Calculated properties

Al2O3 in R-3 by rigid-ion Morse (force field) -> ΔE relative to C2/m 78.46 meV atom⁻¹
CoCuSn2 in P-3m1, -0.5% biaxial strain in the (11-20) plane by r²SCAN -> unit cell dimension a 3.988 Å, c lattice constant 5.061 Å, ρ 8.526 g/cm^3, avg. NN distance rNN 2.554 Å, minimum first-shell coordination distance d_min of Co 2.531 Å, distance from cobalt to the furthest atom in its first coordination sphere 2.581 Å
FeTiO4 in C222, No. 21, +1.5% uniaxial deformation along [110], cell otherwise fixed by PBEsol -> computed band-gap energy 0.00 eV
Hf2N2S in P6_3/mmc, No. 194 by PBEsol -> lowest ω_opt(Γ) (< 0 if imaginary) 53.46 cm^-1